Simulation summary

amorphous InGaZnO4 (cooled at 270 K/ps), O atom (bonded to 2 Ga and 1 Zn; 3.28 Å from the defect) at interstitial H (charge +1; as a hydroxyl; nearest metals Ga at 2.3 Å, Zn at 2.5 Å, Zn at 2.7 Å, In at 2.8 Å and In at 3.5 Å) by LAK on r2SCAN geometries (remark: such values missed their lab check; a learned potential made the glass; includes a lasting rearrangement of the glass) => oxygen-17 quadrupolar coupling C_Q 5.63 MHz
HfO2 in the monoclinic P21/c structure, Sn content 6.25% of cation sites, uncompensated oxygen-vacancy content 3.12% of oxygen sites, zero pressure, one Hf30Sn2O62 SQS by r2SCAN (remark: not checked against measurements) => smallest pseudocubic lattice constant 5.093 Å, bpc (apc ≤ bpc ≤ cpc) 5.175 Å, longest pseudocubic axis 5.303 Å
amorphous In-Ga-Zn-O (In:Ga:Zn = 2:1:1), O atom (bonded to 3 In and 1 Ga; 2.48 Å from the defect) at an O vacancy holding one H (charge -1; as H on metal; the missing O was bonded to 3 In and 1 Zn; nearest metals Ga at 1.6 Å, In at 1.7 Å, In at 2.4 Å, Zn at 3.0 Å and In at 3.6 Å) by r2SCAN (remark: such values missed their lab check; a learned potential made the glass; metals trap two of the electrons, and in HSE06 such forms are almost never as stable as charge +1) => oxygen-17 quadrupolar coupling C_Q 3.49 MHz, η (EFG) 0.47
Si(100)-(2×1) with H-Si-Si-H surface dimers (one H per dimer atom), reaction PH3 → PH2* + H* (opening one of the surface's Si-Si bonds), 1.18 nm² surface unit cell by optB88-vdW//r2SCAN+rVV10 (remark: not checked against measurements) => reaction energy with the products still adsorbed, referenced to the separated reactants -0.40 eV
HfCo2Si2 (I4/mmm), r2SCAN structure by LAK + Boltzmann transport with a constant relaxation time (remark: the same calculation in r2SCAN missed its lab check on Hall coefficients for a constant mean free path; a component's sign depends on the scattering that is assumed) => ordinary RH (B ∥ a, B → 0, 295 K) 1.44 ×10⁻¹⁰ m³/C, weak-field ordinary Hall constant at 295 K for a c-axis field (positive if hole-like) 1.26 ×10⁻¹⁰ m³/C, ordinary Hall coefficient R0 in the weak-field limit at 295 K, averaged over directions (negative for electron-like carriers) 1.38 ×10⁻¹⁰ m³/C
wz-GaN:Ca,Zr with 4.17% Ca and 4.17% Zr as percentages of all cation sites, no applied stress, one quasirandom Ga44Ca2Zr2N48 supercell, single-domain homogeneous reversal by way of the h-BN-type structure by r2SCAN+rVV10 => volume per cation at the transition state 22.81 Å3, c/a ratio in the transition-state geometry 1.399, calculated bandgap (at the transition state) 1.80 eV
surface reaction CH3C(CH2)CH3_ads → CH3C(CH2)CH2_ads + H_ads on single-crystal Cu(111) by harmonic transition-state theory on RPBE//rev-vdW-DF2 => log10 of the reverse rate coefficient in s⁻¹ per surface site at 300 °C, for unit coverages of the reacting species 8.9, base-10 logarithm of the reactive sticking coefficient at 300 °C -17.1
cubic diamond (C), substitutional Br impurity (BrC) by DD-RSH-CAM => zero-phonon line energy E_ZPL for capture of a hole by the defect with charge 0 3.20 eV, reorganization energy for hole capture by the q = 0 defect 0.59 eV, average phonon energy for hole capture in charge state 0 77 meV, lower bound on the Huang–Rhys factor S for hole capture in charge state 0 7.7, classical barrier height Eb for nonradiative h⁺ capture at q = 0 2.86 eV, luminescence peak if a centre of charge 0 captures a hole radiatively 2.61 eV
initially bare wurtzite ZnO(10-10), after replacing 6.0 O per nm² by 2 F each, 1.34 nm² cell by r2SCAN+rVV10 => number of broken back bonds per cell 0.0
the gas-phase reaction Zr(CH3)2Cp2 → Zr(CH3)2Cp + Cp by RPBE//PBE0-D3(BJ) (remark: not checked against measurements) => heat of reaction, ΔH, at 298 K 336.2 kJ/mol
breaking of the Si–H bond in SiH2F-H by aqueous OH⁻, 3 additional explicit water molecules, 1 M etchant, associative mechanism by ωB97M-V/SMD//B3LYP-D4 (remark: this method missed its lab check; no saddle was found, so a constrained structure stands in for it) => electronic energy of TS1 (Si–O bond formation and H transfer) relative to the separated reactants -16.8 kJ/mol
α-quartz O2Si (P3221, no. 154), interstitial O neighboring As at the Si position (O_i–As_Si), charge +1, atom: O with 1 O at 1.48 Å and 1 As at 1.73 Å, part of the defect by PBEsol ΔSCF on r2SCAN geometries (remark: such values missed their lab check; less sure, as charge may have moved towards the hole) => O 1s BE shift vs. pristine crystal 2.80 eV
substitutional La on the Hf site with a paired O vacancy at the 180° domain boundary on the (100) plane in polar Pca2₁ Hf0.5Zr0.5O2, one defect pair of net charge +1 per 51 Å² of wall, located at (0, 0, 0) and (0.25, -0.25, -0.25) of the non-polar parent cell, 3-coordinate oxygen site, cation species alternating plane by plane along c, tetragonal pattern conserved, polar layers in registry, oxygen remaining in its tetrahedral cation cage during wall motion by r2SCAN on r2SCAN+rVV10 geometries (remark: not checked against measurements; depends on the cell's width) => activation energy for motion of an equal area of pristine domain wall 0.292 eV
a single Cu adatom on Ru(0001) with Sn in a quarter of its top layer by transition-state theory on r2SCAN+rVV10 with PBEsol's prefactor (remark: not checked against measurements; the slab's magnetism may be an artefact; the added element's arrangement is assumed) => hop frequency per pathway in the easiest direction at 25 °C 360 s⁻¹, hop frequency per pathway in the easiest direction at 100 °C 33000 s⁻¹, hop frequency per pathway in the easiest direction at 250 °C 5.7e+06 s⁻¹, hop frequency per pathway in the easiest direction at 400 °C 1e+08 s⁻¹
amorphous In-Zn oxide (In:Zn = 1:3), nearest metal to an H on metal at an O vacancy holding one H (charge +1) by LAK ΔSCF on r2SCAN geometries (remark: not checked against measurements; a learned potential made the glass; some sites aren't minima in HSE06; some sites include a lasting rearrangement of the glass) => intersite spread in the chemical shift of the Zn 2p photoelectron binding energy (1σ, restricted to the 12 sites where that atom is Zn) 0.28 eV
dissociation of adsorbed AlH(Me-amd) into adsorbed AlH and adsorbed Me-amd on Al/Rh-terminated RhAl(110), Me-amd: N,N'-dimethylacetamidinate by r2SCAN+rVV10//rev-vdW-DF2 (remark: this method puts whole depositions too far uphill) => energy of reaction with all species adsorbed separately 1.08 eV